Computed values

Compound  Space group  System  Method  Remark  Result
amorphous gallium zinc oxide with an atomic Ga:Zn ratio of 2:1  -  Zn atom (bonded to 4 O; to 5 O without the defect; 2.49 Å from the defect) at an O vacancy holding two H (charge 0; as two H on metals; the missing O was bonded to 3 Ga; nearest metals Ga at 1.6 Å, Ga at 2.2 Å, Ga at 3.1 Å, Zn at 3.2 Å and Ga at 3.3 Å)  HSE06 on r²SCAN geometries  such values missed their lab check; a learned potential made the glass  quadrupole coupling C_Q of ⁶⁷Zn -22.0 MHz
bare amorphous HfO2  -  etch step CH2F2(g) → CH2F (on 1 Hf and 1 O) + F (on 1 Hf) (CH2F2 breaking its C-F bond), 1.19 nm² cell  HSE06-D3(BJ)//r²SCAN+rVV10  not checked against measurements; one patch of a glass that a learned potential made  adsorption energy before reaction (negative if bound) -0.85 eV; reaction energy (from the separated reactants to the product) -2.96 eV
clean (0001) facet of Ru  -  reaction HfCl4 → HfCl3* + Cl* at a full inhibitor layer of methanesulfonic acid (bound by MeSO3H → CH3SO3* + ½ H2; 5.7 per nm²), 1.57 nm² supercell  rev-vdW-DF2//r²SCAN+rVV10  not checked against measurements; a product has no bond to the surface, and might desorb; includes a rearrangement of the surface; the inhibitors move aside, over an unknown barrier  reaction energy (from the separated reactants to the adsorbed products) -0.84 eV
Ga1 Sb1  F-43m, cubic  Sb vacancy at the intrinsic stacking fault on (111), charge state +1  HSE06 on r²SCAN geometries  not checked against measurements  segregation energy (on the site nearest the fault plane, negative if bound, from the side of the polar fault on which the guest's energy is lower) -0.052 eV
α-cristobalite SiO2(101) slab bearing 4.9 single silanols (≡Si-OH) per square nanometer of surface  -  band of the symmetric Si-O stretch of O bonded to two Si (mixed with the skeletal bend at Si bonded to C and three O; motion of the slab's own bonds; one mode per cell) at the reacting site after the step O-H* + Si(nPr)(OMe)3 → O-Si(nPr)(OMe)2* + MeOH, cell area 1.6 nm²  rev-vdW-DF2  such values missed their lab check in r2SCAN+rVV10; the product may have lower forms; less sure, as it couples to atoms that were held  harmonic wavenumber 735 cm-1
Ga1 N1  P63mc, hexagonal  wurtzite, uniaxial compression along [2-1-10], all other stress components relaxed  r2SCAN  past the peak, where the crystal may have given way; past the first instability in r2SCAN  transverse strain (along [0001], at 28% compressive strain) 6.9 %
Ga1 Li2 Pd1  F-43m, cubic  -  RPBE  -  lattice constant a 6.1758 Å
hydroxylated (0001) surface of α-Al2O3 at a bridging OH coverage of 15.3 nm⁻²  -  band of the O-H stretch of hydrogen-bonded OH bonded to two Al (the 2nd highest in wavenumber of 3 such; 3 modes per cell) at the reacting site after the step O-H* + MoF6 → O-MoF5* + HF, cell area 1.4 nm²  r²SCAN+rVV10  such values missed their lab check in r2SCAN+rVV10; the product may have lower forms  harmonic wavenumber of the band's lowest mode 3759 cm-1; harmonic wavenumber of the band's highest mode 3786 cm-1
gaseous BH(OMe)2⁺  -  doublet, cation of: dimethoxyborane  ωB97X-D3(BJ)  -  zero-point energy 2.590 eV
aqueous cleavage of the In-N bond of [In(OH)3-NH2]⁻ (a cluster model of InN in an alkali) by F⁻  -  3 additional explicit waters, etchant concentration 1 mol/L, via initial coordination of the entering group to the metal  DLPNO-CCSD(T)/CBS//B3LYP-D4 plus ωB97M-V/SMD solvation  this method missed its lab check; the change with temperature is unreliable; continuum solvation is poor at so high a charge; the metal has fewer neighbors than in many solids, so may react far more easily than its film; the metal may hold too few waters; ωB97M-V's barriers on metals are below measured ones  log10 of the Eyring rate per bond in s⁻¹ (80 °C, 1 mol/L of etchant) 9.0
gas-phase dissociative ionization e⁻ + GaMe2(CH2Ph) → GaMe2⁺ + CH2Ph + 2 e⁻  -  -  PBE0-D3(BJ)//ωB97X-D3(BJ)  not checked against measurements  thermochemical threshold energy at 0 K 8.54 eV
amorphous InGaZnO4 with a low mass density of 4.75 g cm⁻³  -  In atom (bonded to 4 O at 2.01 to 2.12 Å), sample 6, generated by quenching, no defect introduced  LAK on r²SCAN geometries  such values missed their lab check, which had only other elements; a learned potential made the glass; the sign means little, as η is near 1  quadrupole coupling C_Q of ¹¹⁵In 286 MHz
the gas-phase abstraction In(CH3)3 + CH3 → In(CH2)(CH3)2 + CH4  -  -  ωB97X-D3(BJ)  -  reaction entropy at 298 K and 1 bar -3.5 J/(mol K); zero-point contribution to the reaction enthalpy 6.4 kJ/mol
CrB-type ScSi  Cmcm, orthorhombic  -  RPBE + Boltzmann transport  the same calculation in r2SCAN missed its lab check  phonon-limited resistivity at 295 K (along a) 50.6 μΩ cm; phonon-limited resistivity at 295 K (along b) 31.9 μΩ cm; phonon-limited resistivity at 295 K (along c) 9.31 μΩ cm; phonon-limited resistivity at 295 K (averaged over directions) 18.9 μΩ cm
N substituting for O, with H added, near the a-Al2O3/a-InGaZnO4 interface  -  in the amorphous InGaZnO4, 2.7 Å away from interface 2  HSE06  one site in one model; includes a wider rearrangement of the stack; not checked against measurements  binding energy (positive if bound) relative to a free H atom (charge +1 before and after) 2.86 eV; binding energy (positive if bound) relative to a free H atom (Fermi level at the CBM of amorphous InGaZnO4) 3.29 eV
C2H5 on Si-terminated Mo3Si(110)  -  -  r²SCAN+rVV10//rev-vdW-DF2  the same calculation in rev-vdW-DF2 missed its lab check  formation energy (against CH4(g) and H2(g)) 0.86 eV